* amorphous SiO₂ (4.1 F nm⁻²), etch step (*O)SiF3 + Cl2(g) → *OCl + SiClF3(g) (Cl2 breaking the last Si-O back bond; once the site has reacted with 2 HF), Si site, starting bonds (Å): F 1.56, F 1.57, F 1.57, O 1.60, cell 1.45 nm²: transition-state theory on ωB97M-V//r2SCAN+rVV10 (remark: r2SCAN+rVV10 missed its lab check on barriers; a lower path may exist; one patch of a glass that a learned potential made; one site of one small amorphous model; the surface is metastable, as it has a lower form) log10 of the reaction rate per free site (s⁻¹) from the gas at 1 Torr and 25 °C -55.7, log10 of the reaction rate per free site (s⁻¹) from the gas at 1 Torr and 250 °C -31.1, log10 of the reaction rate per free site (s⁻¹) from the gas at 1 Torr and 600 °C -17.8, log10(k/s⁻¹) from the adsorbed state at 25 °C -49.6, log10(k/s⁻¹) from the adsorbed state at 250 °C -23.6
* Ni3Si [Pm-3m], Au migration by the vacancy mechanism, on Ni's site, paired with a vacancy of Ni: PBEsol on r2SCAN geometries (remark: the same calculation in r2SCAN missed its lab check; an upper bound) activation energy of diffusion at a fixed vacancy concentration 0.94 eV
* bare Al(111), N atom (bonded to O, and to 3 Al of the surface) of intact adsorbed NO, coverage 0.91 per nm²: r2SCAN+rVV10 (remark: at best metastable, as a reacted form is lower) length of the N–O bond 1.46 Å, closest N–Al contact distance to the surface 1.86 Å, largest N(adsorbate)–Al(surface) bond distance 2.07 Å, height along the surface normal, measured from the adsorbate-free slab's topmost heavy atom 1.0 Å
* zinc blende GaAs [No. 216], titanium on the gallium site (TiGa), charge 0, spin 1/2, about D2d symmetry, nucleus: As with 4 Ga at 2.45 to 2.46 Å, 6.18 Å from the atom with the most spin, mean of 4 alike: PBEsol on HSE06 geometries (remark: a mean over unlike nuclei or directions; another electronic state than HSE06's; the isotropic part lacks core polarization; in a test radical the isotropic part was over 25% off the all-electron value) A_iso(⁷⁵As) 4.35 MHz, ⁷⁵As anisotropic hyperfine constant b (A∥ = a + 2b) -0.25 MHz
* Si(100)-(2×1), with one F on each dimer atom, C atom (in C2H5; bonded to 2 H and C, and to Si of the surface) of reacted AlEt3 (split into C4H10AlF (with F from the slab, on F) and C2H5 (on Si)), coverage 0.85 per nm²: r2SCAN ΔSCF on r2SCAN+rVV10 geometries (remark: not checked against measurements; other products may be lower) ΔBE(C 1s) vs. C bonded to 2 H, C and Al in AlEt3(g) 0.54 eV, initial-state C 1s CLS referenced to C bonded to 2 H, C and Al in AlEt3 vapor 2.37 eV, final-state part of the C 1s CLS vs. C bonded to 2 H, C and Al in gas-phase triethylaluminum -1.83 eV
* orthorhombic TiSi₂ [No. 70], self-supporting film (orientation (111), thickness 0.87 nm), a < b < c setting, 14 atomic layers, Si-terminated on both faces with the cut 0.28 Å above the next Si layer, ordered Cl adlayer of 4.4 atoms/nm² on the top face, 300 K, current along [101̄]: r2SCAN (remark: not checked against measurements; for the clean film: partly reconstructed from the ideal cut) G_bal/G_bal,clean along the same crystal direction 0.924
* complex of one sulfur vacancy and 2 fluorine atoms near the interface of amorphous HfO₂ on single-layer MoS₂, 1.5 Å from interface 1 in monolayer MoS₂: r2SCAN+rVV10 (remark: one site in one model; one charge is only metastable; includes a wider rearrangement of the stack; the same calculation in HSE06 missed its lab check) CTL (+1/0) referenced to the VBM of single-layer MoS₂ -1.05 eV
* adsorbed MoCl₅ on bare Ta(110), coverage 0.81 per nm², reacted: split into Mo (on Ta) and 5 × Cl (on Ta), 5 Mo-Cl bonds opened: r2SCAN+rVV10 (remark: this method missed its lab check; other products may be lower) reactive adsorption energy E_ads vs. gas-phase adsorbate (more negative = stronger binding) -10.94 eV